{"formula": "free-standing (-111) slab of monoclinic (P21/c) Hf0.5Zr0.5O2 with 6 cation layers", "case": "Hf and Zr in alternate planes, bare, doped with 1 Ge for Hf per 44 Å² cell, dopants in the second cation layer", "xc": "PBEsol on r2SCAN+rVV10 geometries", "remark": "the same calculation in r2SCAN+rVV10 missed its lab check", "segregation energy from the film's middle (negative if favorable) [eV per Ge]": -0.032}
{"formula": "free-standing (-111) slab of monoclinic (P21/c) ZrO2 with 6 cation layers", "case": "bare, doped with 1 Ge for Zr per 44 Å² cell, dopants in the outermost cation layer", "xc": "r2SCAN+rVV10", "remark": "this method missed its lab check", "segregation energy from the film's middle (negative if favorable) [eV per Ge]": -0.689}